Computed values

With r2SCAN, we obtain for ordered Au-for-Mo substitution (1 per 16 Mo sites) in Mo in Im3̄m, #229 (charge-neutral Mo₁₅Au cell with Pm-3m symmetry, uniaxial tensile loading along [100], all other stress components relaxed to zero) a tensile stress (true) at 1% extension of 3.01 GPa, a tensile stress (true) at 2.5% extension of 7.17 GPa, a tensile stress (true) at 5% extension of 13.3 GPa, a tensile stress (true) at 7.5% extension of 18.1 GPa, a tensile stress (true) at 10% extension of 21.3 GPa and a tensile stress (true) at 11.2% extension of 21.9 GPa.
With r2SCAN+rVV10, we obtain for fluorine-terminated rutile GeO₂(110) (terminal F: 5.6 nm⁻², bridging F: 5.6 nm⁻²) after O → 2 F substitution at 3.7 sites/nm² (1.07 nm² surface cell) (remark: a rebuilt layer, which a real surface needn't reach; sensitive to the slab's thickness) a number of back bonds broken in the simulation cell of 8.
Calculations on an O atom (bonded to 4 In; 3.62 Å from the defect) at interstitial H (charge -1; as a hydroxyl; nearest metals Zn at 2.6 Å, In at 2.6 Å, In at 2.7 Å, In at 2.8 Å and In at 2.8 Å) in amorphous oxide of In and Zn in the atomic ratio 5:1 with r2SCAN (remark: not checked against measurements; a learned potential made the glass; it may ionize in a larger cell; metals trap two of the electrons, and in HSE06 such forms are almost never as stable as charge +1; includes a lasting rearrangement of the glass; without the cell's charged background, about 0.2 eV higher per unit of positive charge; with the core hole its sign may differ) yield an initial-state contribution to the O 1s binding energy shift from the average over O atoms in the defect-free film of -0.18 eV and an O 1s BE shift (initial state only, same atom, defective minus pristine) of 0.04 eV.
Calculations on a C atom (in C2H3O2; bonded to 2 O and C) of reacted acetic acid (split into C2H3O2 (on Zn) and H (on O)) on wurtzite ZnO(101̄0) hydroxylated to 3.0 terminal and 3.0 bridging OH plus 3.0 adsorbed H₂O per nm² (θ = 0.75 nm⁻²) with HSE06 ΔSCF on r2SCAN+rVV10 geometries (remark: not checked against measurements; other products may be lower; less sure, as electrons probably drifted into a level that the hole pulls down) yield a C 1s core-electron binding energy shift (ΔCEBE) relative to C bound to 2 O and C in an isolated AcOH molecule of -1.90 eV.
With PBEsol, we obtain for the band of the Hf-Cl stretch of Cl bonded to Hf (2 modes per cell) at the reacting site after the step O-H* + HfCl4 → O-HfCl3* + HCl on OH/H-terminated AlN(101̄0) (one OH on each surface Al, one H on each surface N) (cell area 0.9 nm²) (remark: not checked against measurements; the product may have lower forms; less sure, as it couples to atoms that were held; rough, from few k-points) an IR intensity per cell summed over both in-plane directions of 150 km/mol.
Calculations on Si-site As next to C-site Cl in 4H-SiC (4H polytype, charge -1, spin 1/2, on the hexagonal site of C and the hexagonal site of Si, about C1 symmetry, nucleus: C with 4 Si at 1.84 to 1.89 Å, 1.84 Å from the atom with the most spin) with HSE06 yield an A(¹³C) principal value (smallest in magnitude) of 25.4 MHz, an A(¹³C) principal value (second largest in magnitude) of 25.7 MHz, a largest-magnitude principal component of the carbon-13 HFC tensor of 32.8 MHz and a core-polarization correction to the ¹³C Fermi-contact hyperfine coupling of -0.99 MHz.
Calculations on the reaction Al(dmap)Cl* → Al(dmap)* + Cl* on Al/Cu-terminated θ-CuAl2(101) (dmap: 1-dimethylamino-2-propoxide) with rev-vdW-DF2 yield an Al-Cl bond length in the transition state (breaking bond) of 3.06 Å, an imaginary frequency of the transition state (magnitude, rigid slab) of 82 1/cm, a net atomic Bader charges summed over the adsorbate in the transition state of -0.28 e and a ΔZPE‡ (forward) of -0.02 eV.
Calculations on the band of the antisymmetric Rh-O stretch of O bonded to three Rh (4 modes per cell) at the reacting site after the step O2 → O* + O* (O2 dissociates at its O-O bond) on pristine Rh(111) (cell area 1.0 nm²) with PBEsol (remark: the product may have lower forms) yield a mean bond length ⟨r⟩ of the stretching bonds of 1.978 Å.
Calculations on SiHCl3 adsorbed on Si-terminated tetragonal MoSi2(112) precovered with 3.6 (Cp) per nm² (surface cell area 1.65 nm²) with optB88-vdW//rev-vdW-DF2 (remark: the same calculation in rev-vdW-DF2 missed its lab check on clean surfaces; the search may have missed a lower arrangement of the layer) yield a surface binding energy of the adsorbate, Eb (negative if bound) of -0.49 eV.
Calculations on carbon-doped GaAlAs₂ (P-4m2) containing 3.4×10²⁰ cm⁻³ of substitutional C_As (1.56% of that sublattice) (ordered-alloy model, periodic arrangement of neutral dopant atoms, cell size and shape as in the undoped r2SCAN bulk) with r2SCAN (remark: the same calculation in HSE06 missed its lab check) yield an effect of spin-orbit interaction on the optical effective mass m*_opt (pure host, rigid bands, equal hole count) of 23 %.
With r2SCAN ΔSCF on r2SCAN+rVV10 geometries, we obtain for a surface Ta atom (bonded to H and 10 Ta, and to Si of the adsorbate; 0.1 Å above the adsorbate-free surface's top heavy atom; one of 4 alike) beside the adsorbed product of the step Si2H6 → SiH3* + SiH3* on bare Ta(110) surface (θ = 0.81 nm⁻²) (remark: its lab check passed, but had no case like this; the product may have lower forms) a Ta 4f7/2 binding energy (referenced to the Fermi level, calibrated to one measured line) of 21.90 eV, a ΔEB(Ta 4f7/2) relative to the substrate line of 0.33 eV, a ΔBE_initial(Ta 4f7/2) vs. substrate peak of 0.38 eV and a final-state contribution to the Ta 4f7/2 core-level shift relative to the substrate peak of -0.05 eV.
With transition-state theory on r2SCAN+rVV10, we obtain for one N2 molecule in a-Y₂O₃ (closest guest–host pair N···O at 2.18 Å, in one cell's bottleneck centred 1.82 Å from the nearest atom of the glass without the guest) (remark: not checked against measurements; a learned potential made the glass; bonds of the glass change; the gas is partly an ion, which semilocal DFT favours; a lower path may be missing; uncertain by an order of magnitude or more; a real film may be far more permeable) a log10(P in mol/m/s/Pa) for the given cell, dilute-gas regime, 25 °C of -71.4, a log10(P in mol/m/s/Pa) for the given cell, dilute-gas regime, 200 °C of -50.8 and a log10(P in mol/m/s/Pa) for the given cell, dilute-gas regime, 400 °C of -40.2.